Formula  Space group  Case  Method  Remark  ⁹¹Zr dipolar hyperfine term T (A∥ = a_iso + 2T) [MHz]
monoclinic zirconium(IV) oxide  -  Ca–vacancy defect pair (Ca_{Zr}–V_{O}), charge +1, spin 1/2, on the O site with 3 Zr at a mean 2.09 Å, about C1 symmetry, nucleus: Zr with 7 O at 2.05 to 2.25 Å, 2.25 Å from the atom with the most spin  DD-PBE0 on HSE06 geometries  this charge is never the stable one; the isotropic part lacks core polarization  0.43
hafnium zirconate (HfZrO4)  Pc  Al–Y defect pair (Al_{Zr}–Y_{Zr}), polar orthorhombic phase, Hf and Zr in alternate (001) planes, charge -1, spin 1/2, about C1 symmetry, nucleus: Zr with 7 O at 2.06 to 2.25 Å, 3.6 Å from the atom with the most spin  PBEsol on HSE06 geometries  this charge is never the stable one; the isotropic part lacks core polarization  -0.31
zircon (ZrSiO4)  -  P–H defect pair (P_{Si}–H_{i}), charge -1, spin 1/2, about C1 symmetry, nucleus: Zr with 8 O at 2.20 to 2.36 Å, with the most spin  PBEsol on HSE06 geometries  hardly checked against measurements for such a metal; this charge is never the stable one; the orbital term is left out, and may be large; the isotropic part lacks core polarization  18.4
aluminium nitride (AlN)  -  O–Zr defect pair (O_{N}–Zr_{Al}), charge +1, spin 1/2, about Cs symmetry, nucleus: Zr with 4 N at 2.04 to 2.69 Å and 1 O at 2.20 Å, part of the defect and with the most spin  hybrid DFT (HSE06)  hardly checked against measurements for such a metal; the orbital term is left out, and may be large; the isotropic part lacks core polarization  21.1
ferroelectric orthorhombic hafnium(IV) oxide  -  Zr–Zr defect pair (Zr_{Hf}–Zr_{Hf}), charge -1, spin 1/2, about C1 symmetry, nucleus: Zr with 7 O at 2.08 to 2.40 Å, part of the defect, 3.23 Å from the atom with the most spin  DD-PBE0 on HSE06 geometries  hardly checked against measurements for such a metal; the electron may be partly the host's own; the orbital term is left out, and may be large; the isotropic part lacks core polarization  -8.98